Formula, Symmetry, System, Functional, Remark, Result
silicon–oxygen bond rupture by OH⁻ together with N(CH3)4⁺ in water for the Si(CH3)2(OH)–OSi(OH)3 cluster representing a low-k organosilicate, -, "extra explicit H2O: 3, etchant: 1 mol/L, preassociated, mechanism: associative", PBE0-D3(BJ)/SMD//B3LYP-D4, this method missed its lab check, "Gibbs energy barrier at 25 °C (largest rise from the reactants or any minimum reached first) 92.0 kJ/mol; log10 of the Eyring rate per bond in s⁻¹ (25 °C, 1 mol/L of preassociated etchant) -3.3"
reaction Ru(C6H6)(chd)* → Ru(cyclo[CH2CHCHCHCHCH])(C6H6)* + H* on Al-terminated RuAl(100) precovered with 16.1 H per nm², -, "1.61 nm² cell, chd: 1,3-cyclohexadiene", optB88-vdW//rev-vdW-DF2, the same calculation in rev-vdW-DF2 missed its lab check on clean surfaces' barriers; any barrier to entering the layer is left out; DFT didn't follow the whole path, energy of the transition state relative to the gas-phase reactant 0.10 eV
non-crystalline In–Ga–Zn oxide with [In]:[Ga]:[Zn] = 1:4:1, -, "O atom (bonded to 2 Ga and 1 Zn; 3.88 Å from the defect) at an O vacancy (charge 0; the missing O was bonded to 3 Ga; nearest metals Ga at 1.2 Å, Ga at 1.7 Å, Ga at 3.0 Å, Zn at 3.1 Å and Ga at 3.5 Å)", DFT (r2SCAN), not checked against measurements; a learned potential made the glass; with the core hole its sign may differ, initial-state O 1s binding-energy shift (relative to its element's mean in the defect-free film) -0.02 eV; initial-state O 1s binding-energy shift (relative to the same atom without the defect) -0.07 eV
pristine Cu(111), -, "surface Cu atom (bonded to H and 9 Cu; level with the adsorbate-free surface's top heavy atom; one of 6 alike) beside the adsorbed product of the step SiH2* → SiH* + H* (earlier: SiH4 dissociates at its bond to H, then the fragment gives H to the face), coverage = 1.14/nm2", PBEsol ΔSCF on r2SCAN+rVV10 geometries, "its lab check passed, but had no case like this; the product may have lower forms", "core-level Cu 2p3/2 binding energy (from the Fermi level, calibrated to one measured line) 932.69 eV; core-level Cu 2p3/2 binding-energy shift (relative to the substrate's own line) -0.12 eV"
dissociation of adsorbed CH3NCH into adsorbed CH2NCH and H on Pt(111), -, -, harmonic transition-state theory on optB88-vdW//rev-vdW-DF2, the same calculation in rev-vdW-DF2 missed its lab check on barriers, "log10 of the forward rate constant in s⁻¹ (200 °C) 3.9; log10 of the forward rate constant in s⁻¹ (300 °C) 5.3; log10 of the forward rate constant in s⁻¹ (400 °C) 6.4; log10 of the backward rate constant in s⁻¹ (300 °C, per site at unit coverages) 7.7"
cubic CoSi, P213, "bound S–vacancy pair, with the vacancy on the Si site,, S coordinated by 7 Co and 6 Si", PBEsol on rescaled r2SCAN geometries, "not checked against measurements; the small cell strains the interstitial, raising its energy", "binding energy of interstitial S to the vacancy (positive if they attract, without zero-point energy) 7.59 eV; binding energy of interstitial S to the vacancy (positive if they attract, with zero-point energy from r2SCAN) 7.62 eV"
tetragonal MoSi2, I4/mmm, "Rh in solid solution, chemical-potential range limited by precipitation of the pure elements or by vacancies forming spontaneously, without other compounds as competing phases", PBEsol on r2SCAN geometries, not checked against measurements; may not be converged with the cell's size; this route is in doubt, "equilibrium activation energy of diffusion as an interstitial, from its most stable site (Mo-rich) 5.83 eV; equilibrium activation energy of diffusion as an interstitial, from its most stable site (Si-rich) 7.63 eV"
α-Ga2O3 (R-3c) with In on 3.12% of the Ga sites (1.3×10²¹ cm⁻³), -, "periodic array of neutral dopants, at the undoped r2SCAN lattice, no spin-orbit coupling", LAK on r2SCAN geometries, not checked against measurements, "dopant scattering potential for electrons (rms matrix element times cell volume, between states 0.70 Å⁻¹ apart and 1.31 eV from the band edge) 10 eV Å³"
otherwise clean GaP(001)-2×4 with mixed dimers, -, "reaction AsH2C(CH3)3(g) + CH3* → AsHC(CH3)3* + CH4(g) (exchange with a surface group; the molecule's H atom bonds to the surface group's C atom, and the rest of the molecule stays on the surface) at a surface Ga atom, a neighbouring P bears H, 2.36 nm² cell", rev-vdW-DF2//r2SCAN+rVV10, not checked against measurements, "adsorption energy before reaction (negative if bound) -0.86 eV; reaction energy (from the separated reactants to the separated products) -1.12 eV; reaction energy (from the separated reactants to the adsorbed products, before desorption) -1.23 eV; desorption energy of the gaseous product 0.11 eV"
reaction N2H4* → 2 NH2* on Ir(111) precovered with 1.9 hfac per nm², -, "1.61 nm² cell, hfac: hexafluoroacetylacetonate", r2SCAN+rVV10//rev-vdW-DF2, "the same calculation in rev-vdW-DF2 missed its lab check on clean surfaces' barriers; the barrier may be too low, as DFT didn't follow the whole path; any barrier to entering the layer is left out", energy of the transition state relative to the gas-phase reactant -2.09 eV
α-cristobalite SiO2(101) slab bearing 4.9 single silanols (≡Si-OH) per square nanometer of surface, -, "band of the Si-O stretch of OH bonded to Si (2 modes per cell) at the reacting site after the step Ge-O-H* + Hf(NMe2)4 → Ge-O-Hf(NMe2)3* + HNMe2 (earlier: GeCl4 binds at O-H and loses Cl as HCl, then H2O replaces the grafted group's Cl with OH, releasing HCl (three times)), slab model with a cell area of 1.6 nm²", r2SCAN+rVV10, not checked against measurements; the product may have lower forms, "infrared intensity (per cell, field normal to the surface) 25 km/mol"
bare C54-TiSi2(001), -, "surface Ti atom (bonded to 7 Si, and to F and C of the adsorbate; level with the adsorbate-free surface's top heavy atom; one of 2 alike) beside intact adsorbed CF2, coverage 0.64 per nm²", PBEsol ΔSCF on r2SCAN+rVV10 geometries, "its lab check passed, but had no case like this; the thin slab distorts; the surface is metastable, as it has a lower form; its calibration, in a metal, may not carry over; at best metastable, as a reacted form is lower", "core-level Ti 2p3/2 binding energy (from the Fermi level, calibrated to one measured line) 453.85 eV"